First-principles data

At the HSE06-D3//r²SCAN+rVV10 level, AlMeCl2 adsorbed on Si(100)-(2×1), with one Cl on each dimer atom (coverage 0.85 per nm², reacted: split into AlCl3 (with Cl from the surface, unbound) and CH3 (on Si), 1 Al-C bond opened) (remark: not checked against measurements; counts from the monomer, though the vapour can be largely dimers; other products may be lower) shows an adsorption energy of the reacted state relative to the gas-phase molecule (negative if exothermic) of -1.09 eV.

At the RPBE-D3//r²SCAN+rVV10 level, acetic acid adsorbed on bare β-Si3N4(0001) (coverage 0.67 per nm², reacted: split into C2H3O (on N and Si) and OH (on Si), 1 C-O bond opened) (remark: not checked against measurements; the surface is metastable, as it has a lower form; other products may be lower) shows an adsorption energy of the reacted state relative to the gas-phase molecule (negative if exothermic) of -5.20 eV.

At the optB88-vdW level, MoCl5 adsorbed on bare TiSi2(001), Strukturbericht type C54 (coverage 0.64 per nm², reacted: split into MoCl3 (on Si and Ti) and 2 × Cl (on Ti), 2 Mo-Cl bonds opened) (remark: not checked against measurements; the thin slab distorts; the surface is metastable, as it has a lower form; other products may be lower) shows an adsorption energy of the reacted state relative to the gas-phase molecule (negative if exothermic) of -7.78 eV.

At the HSE06-D3//r²SCAN+rVV10 level, atomic F adsorbed on α-cristobalite SiO2(101) with 4.9 OCH3 per nm² (coverage 0.61 per nm², reacted: HF (with H from the surface, unbound)) (remark: not checked against measurements; other products may be lower) shows an adsorption energy of the reacted state relative to the gas-phase molecule (negative if exothermic) of -2.04 eV.

According to r²SCAN+rVV10, AlMe3 adsorbed on fluorinated rutile TiO2(110), with 5.2 terminal F and 5.2 bridging F per nm² (coverage 0.87 per nm², reacted: split into AlCH3 (on F and O) and C2H6 (unbound), 2 Al-C bonds opened and 1 C-C bond formed) (remark: not checked against measurements; depends on the slab's thickness; counts from the monomer, though the vapour can be largely dimers; the surface is metastable, as it has a lower form; other products may be lower) has an adsorption energy of the reacted state relative to the gas-phase molecule (negative if exothermic) of -4.66 eV.

At the ωB97M-V//r²SCAN+rVV10 level, HF on hydroxyl-covered monoclinic HfO2 (-111) with μ1-OH, bridging OH and H2O densities of 2.3, 2.3 and 2.3 nm⁻², respectively (coverage 0.76 per nm², reacted: split into F (on Hf) and H (on O), 1 F-H bond opened) (remark: not checked against measurements; other products may be lower) shows an adsorption energy of the reacted state relative to the gas-phase molecule (negative if exothermic) of -1.74 eV.

At the ωB97M-V//r²SCAN+rVV10 level, HCl adsorbed on hydroxylated bixbyite Y2O3(111) with 3.1 × 10¹⁴ bridging OH per cm² (coverage 0.52 per nm², reacted: split into Cl (on Y) and H (on O), 1 Cl-H bond opened) (remark: not checked against measurements; other products may be lower) shows an adsorption energy of the reacted state relative to the gas-phase molecule (negative if exothermic) of -2.95 eV.

According to rev-vdW-DF2, GaCl3 on an otherwise clean Ru(0001) surface (coverage 0.99 per nm², reacted: split into GaCl (on Ru) and 2 × Cl (on Ru), 2 Ga-Cl bonds opened) (remark: the same calculation in r2SCAN+rVV10 missed its lab check; counts from the monomer, though the vapour can be largely dimers; other products may be lower) has an adsorption energy of the reacted state relative to the gas-phase molecule (negative if exothermic) of -4.18 eV.

According to r²SCAN+rVV10, O2 adsorbed on bare RuAl(110) (coverage 1.00 per nm², reacted: split into 2 × O (on Al and Ru), 1 O-O bond opened) (remark: this method missed its lab check; other products may be lower) has an adsorption energy of the reacted state relative to the gas-phase molecule (negative if exothermic) of -6.52 eV.

At the r²SCAN+rVV10 level, Si(nPr)Cl3 adsorbed on bare Mo(110) (coverage 0.89 per nm², reacted: split into SiC3H7 (on Mo) and 3 × Cl (on Mo), 3 Si-Cl bonds opened) (remark: this method missed its lab check; other products may be lower) shows an adsorption energy of the reacted state relative to the gas-phase molecule (negative if exothermic) of -5.90 eV.

According to rev-vdW-DF2//r²SCAN+rVV10, GaMe3 adsorbed on Ge(100)-(2×1), with one OH and one H on each dimer, and every OH on the same side of the row (coverage 0.78 per nm², reacted: split into GaC2H7O (with OH from the surface, on O) and CH3 (on Ge), 1 Ga-C bond opened) (remark: not checked against measurements; other products may be lower) has an adsorption energy of the reacted state relative to the gas-phase molecule (negative if exothermic) of -1.44 eV.

According to r²SCAN+rVV10, adsorbed HCl on a hydroxylated wurtzite ZnO(10-10) slab with 3.0 terminal OH, 3.0 bridging OH and 3.0 H2O per square nanometre (coverage 0.75 per nm², reacted: split into Cl (unbound) and H (on O), 1 Cl-H bond opened) (remark: not checked against measurements; other products may be lower) has an adsorption energy of the reacted state relative to the gas-phase molecule (negative if exothermic) of -1.22 eV.